r2SCAN meta-GGA predicts that MgLaLuO4 [I4mm] (at 9 GPa) has an effective mass of electrons of 0.53 mₑ. DFT (PBE) gives As1 Cl1 Cu1 Ga1 [I212121, No. 24] a cell volume per atom of 23.2 Å³ per atom. DFT (PBE) gives Ga5 In1 N6 [R3, No. 146] ((11-20) in-plane biaxial strain of +1.6%) a calculated lowest direct band-gap energy E_dir of 0.971 eV. GFN1-xTB (tight binding) gives Pt2 Se6 Zr1 [P-3m1, No. 164] (remark: doubtful: it relaxed to a cell whose proportions differ from the given one's by over 8%; without LO-TO splitting) a highest phonon wavenumber at q = 0 (without LO–TO splitting) of 217 cm^-1. DFT-LDA predicts that orthorhombic ferrous disulfide (uniaxial [001] strain of +0.8%) has a longest Fe bond length in the first coordination shell of 2.204 angstrom and a ⟨ε⊥⟩ of -0.187 %. Tersoff (force field) gives GeSi3 [P3m1] (+2.4% biaxial strain in the (0001) plane) an energy relative to the unstrained structure of 14.77 meV atom⁻¹ and an average of the two in-plane principal stresses (tension taken as positive) of 4.624 GPa. DFT (PBE) predicts that Co1 Ni3 Si4 [Pm, No. 6] has a cell volume per atom of 12.1 Å³ per atom. DFT (PBE) predicts that PbHgS2 [P-4m2] has a D_calc of 6.228 g/cm³, a nearest-neighbor distance averaged over all atoms of 2.679 angstrom, an a of 4.456 angstrom, a c-axis length of 6.336 angstrom and a mean bond length between the Pb site and its 4 nearest neighbours of 2.859 angstrom. SevenNet-l3i5 (machine-learned potential) predicts that zinc telluride [P63mc, No. 186] has a formation enthalpy of -0.48 eV per atom. In experiments on ZnTe (F-43m), the formation enthalpy is -28.1 kcal/mol (298 K). HSE06@PBE predicts that Cd2 Mg1 O4 Zn1 [P3m1, No. 156] has a calculated lowest direct band-gap energy E_dir of 1.767 eV. RPBE+U predicts that kieserite-type H2NiSeO5 has a net magnetization of 0.22 μB per atom. PW91 gives a freestanding sheet of plumbous chloride an ionization potential of 7.49 eV. r2SCAN meta-GGA gives palladium a mean density of states in a window of roughly ±0.2 eV centred on EF of 2.062 states/eV per atom, a Fermi-surface average of vF of 2.885 10⁵ m/s, a G_VRH of 42.02 GPa, a Hill-averaged Young's modulus of 117.2 GPa, a C11 of 215.3 GPa and a C12 of 169.5 GPa. When it is measured, the shear modulus is 43 GPa (polycrystal, coarse-grained, fully dense), the Young's modulus is 123 GPa (fcc), the C11 is 222.13 GPa (single crystal, 293 K, ultrasonic) and the C12 is 176 GPa (cubic, single crystal). DFT (PBEsol) predicts that Au1 Bi2 Cu5 Sn4 [Cm, No. 8] ((001) in-plane biaxial strain of -2.25%) has a mean density of states in a window of roughly ±0.4 eV centred on EF of 0.371 states/eV per atom and an average of the two in-plane principal stresses (tension taken as positive) of -3.593 GPa. DFT (PBE) gives tetragonal SrZrO3 [I4/mcm] (+1.6% uniaxial strain along [001]) an energy relative to the unstrained structure of 2.920 meV atom⁻¹ and a uniaxial stress (tension positive) of 4.193 GPa. DFT (PBE) predicts that manganese(IV) oxide [P42nm, No. 102] has an a of 4.452 angstrom, a c-axis length of 2.883 angstrom, a D_calc of 5.054 g/cm³ and a nearest-neighbor distance averaged over all atoms of 1.877 angstrom. Experiment gives MnO2 (phase not stated) a density of 5.08 g/cm³. DFT (PBEsol) gives In3GaP2As2 [Cm] (-1% uniaxial strain along [010]) a cell volume per atom of 25.2 Å³ per atom. DFT (PBEsol) predicts that Li2 Rb1 Sb1 [Fm-3m, No. 225] (remark: without LO-TO splitting) has a highest phonon wavenumber at q = 0 (without LO–TO splitting) of 248 cm^-1. SevenNet-0 (machine-learned potential) gives Mo1 N2 V1 [P4/mmm, No. 123] a cell volume per atom of 9.5 Å³ per atom. SevenNet-l3i5+D3(BJ) (machine-learned potential) gives Hg2 S3 Se1 Zn2 [Pmm2, No. 25] (uniaxial [100] strain of -1.6%) a cell volume per atom of 23.2 Å³ per atom. B3LYP predicts that Al1 In1 N2 [P3m1, No. 156] has a calculated lowest direct band-gap energy E_dir of 2.557 eV. In the lab, Al0.5In0.5N (alloy, wurtzite, P63mc) shows an optical gap of 2.56 eV (film, sputtered on sapphire, degenerate n-type 10^20-10^21 cm-3, Burstein-Moss shifted). DFT-LDA predicts that hafnium chloronitride [R-3m, No. 166] has a directionally averaged hole effective mass (harmonic mean) of 0.999 mₑ. DFT-LDA predicts that Ag4 In1 Y1 [F-43m, No. 216] has a cell volume per atom of 18.7 Å³ per atom. PBE+U predicts that Fe1 Li2 O3 [C2/m, No. 12] has a mean density of states in a window of roughly ±0.4 eV centred on EF of 0.280 states/eV per atom, a spin polarisation in the vicinity of the Fermi level of 100 % and a highest spin moment of any atom of 3.705 μ_B.